DFT results

LiBaSbSe3 (Pbam, #55) by r2SCAN+rVV10 shifted to the HSE06 gap → refractive index at 589 nm for light polarized along a 2.70, refractive index along the b axis at 589 nm 2.64, index of refraction for c-polarized light (589 nm) 2.66
SrNbO2N (P4mm, #99) by DFT (r2SCAN) → electron effective mass m_n* (density of states) 1.2 m_0, electron effective density of states (Nc) at 300 K 3.2e+19 cm⁻³, energy separation between the two lowest conduction bands 2.47 eV, effective mass (holes) 0.67 m_0, m_dh* 6.0 m_0, 300 K effective density of valence-band states N_V 3.7e+20 cm⁻³
Sc2Ir5SiB2 (P4/mbm) by DFT (r2SCAN) → resistivity–mean free path product along the worst axis 68.0 ×10⁻¹⁶ Ω m²
Ba2In3Bi2 (C2/m, #12) by r2SCAN+rVV10 → L* 75, CIELAB a* 1, color parameter b* -4, colour coordinate C* (CIELAB) 4
LaOsGe3 (I4mm, #107) by DFT (r2SCAN) → V_zz(La) 1.14 ×10²¹ V/m², La-site field-gradient asymmetry parameter 0.00, absolute value of eQV_zz/h at the lanthanum nucleus 5.69 MHz, highest-frequency La NQR line 1.22 MHz
Y4IrAu3 (P4/mmm) by DFT (r2SCAN) → optical absorption per unit volume of a small spherical particle in water between 400 and 700 nm 28 μm²/μm³, optical absorption per unit volume of a small spherical particle in water between 700 and 1350 nm 7.0 μm²/μm³
NiSn (P63/mmc) by DFT (r2SCAN) → resistivity–mean free path product along the worst axis 15.6 ×10⁻¹⁶ Ω m²
MgScInS4 (Imma, #74) by DFT (r2SCAN) → electron effective mass m_n* (density of states) 0.25 m_0, electron effective density of states (Nc) at 300 K 3.2e+18 cm⁻³, energy separation between the two lowest conduction bands 1.13 eV, effective mass (holes) 1.0 m_0, m_dh* 2.4 m_0, 300 K effective density of valence-band states N_V 9e+19 cm⁻³
HfGe2F8 (C2/m) by hybrid DFT (HSE06) → calculated electronic band gap 6.09 eV
Zr5Te6 (P-3m1, #164) by r2SCAN+rVV10 → shear modulus 47.0 GPa, E 117 GPa, Poisson ratio (ν) 0.25, D_calc 7.14 g/cm^3, hydrostatic bulk modulus 78.0 GPa, A^U 0.60
ScZr2 (C2/m, #12) by DFT (r2SCAN) → average QTAIM charge of Sc 1.03 e, average QTAIM charge of Zr -0.51 e
K3MgIn3Br8 (R-3m) by r2SCAN+rVV10 → formation energy from the elements -1.38 eV/atom
C14H11Cl2N (P21, #4) by r2SCAN+rVV10 → number of electrons in occupied 2p states per C atom 2.8, C 2p-band center vs. VBM (occupied states) -5.02 eV, number of electrons in occupied 1s states per H atom 0.7, H 1s-band center vs. VBM (occupied states) -5.77 eV, number of electrons in occupied 2p states per N atom 3.5, N 2p-band center vs. VBM (occupied states) -3.47 eV
V8Os (I4/mmm) by DFT (r2SCAN) → resistivity–mean free path product along the worst axis 8.22 ×10⁻¹⁶ Ω m²
C4H6AgN3 (Pna21, #33) by r2SCAN+rVV10 → hole eff. mass (c direction) 1.2 m_0, hole mass along the b-axis 2.4 m_0, hole eff. mass (a direction) 4.4 m_0
In2GaNpBr6 (R3) by r2SCAN+rVV10 → electron effective mass m_n* (density of states) 15 m_0, electron effective density of states (Nc) at 300 K 1.5e+21 cm⁻³, ΔE to next CB (same spin) 0.07 eV, energy distance to the bottom of the conduction band of opposite spin 0.49 eV, effective mass (holes) 31 m_0, m_dh* 8.7 m_0